First-principles data

compound  space group  functional  remark  formation energy from the elements [eV atom⁻¹]
monoclinic Al3NPSb  Cm  MACE-MPA-0 (machine-learned potential)  doubtful: it relaxed to a cell whose proportions differ from the given one's by over 8%  -0.51
monoclinic ordered NbAs0.5P0.5  Pc  r2SCAN+D3(BJ)-ATM  -  -0.97
orthorhombic MgCdZn2O4  Amm2  vdW-DF-cx  doubtful: it includes the strain energy of another functional's geometry  -1.70
monoclinic Sc2AlGaO6  Cm  PBEsol  -  -3.08
orthorhombic ordered Mg0.4Zn0.6Te  Imm2  PET-MAD-S 1.6 (machine-learned potential)  -  -0.78
cubic ordered MgTe0.25Se0.75  P-43m  PBE  -  -1.14
tetragonal CsRbSnBr2Cl4  I-4m2  LDA  -  -1.68
monoclinic AlInPAs  Pm  PBE  -  -0.37
monoclinic Ti3TaNbRu5  Pm  r2SCAN  -  -0.64
monoclinic IrNiGe2  P21/m  PBEsol  -  -0.38
hexagonal RhCu  P-6m2  SevenNet-0 (machine-learned potential)  -  0.07
orthorhombic SbAsS3  Pmn21  PET-MAD-S 1.6+D3(BJ) (machine-learned potential)  -  -0.28
cubic TiVCo6N2  Fm-3m  MACE-MPA-0 (machine-learned potential)  -  -0.11
orthorhombic Co4HfZrSi3Ge  Amm2  PBE  -  -0.67
Ca3GaAl2Sb  Imm2  LDA  doubtful: it includes the strain energy of another functional's geometry  -0.52
SnSSe  Imma  PET-MAD-S 1.6 (machine-learned potential)  -  -0.46
orthorhombic ordered Hf0.5Zr0.5H2  Imma  PBE  doubtful: it includes the strain energy of another functional's geometry  -0.53
monoclinic BiSb3SeTe5  Cm  PET-MAD-S 1.6+D3(BJ) (machine-learned potential)  -  -0.22
orthorhombic TaW2  Fmmm  PBEsol  -  -0.07
trigonal In2Ga2STe3  P3m1  MS2  doubtful: it includes the strain energy of another functional's geometry  -0.38
cubic ordered LiI0.75Cl0.25  Pm-3m  PET-OMAD-S (machine-learned potential)  -  -1.42
Sc6MgCdC2  Fm-3m  PBE  doubtful: it includes the strain energy of another functional's geometry  -0.41
rhombohedral TiTaC2  R-3m  PBE  doubtful: it includes the strain energy of another functional's geometry  -0.86
trigonal Bi5SbSe4Te5  P3m1  PBEsol+D3  doubtful: it includes the strain energy of another functional's geometry  -0.24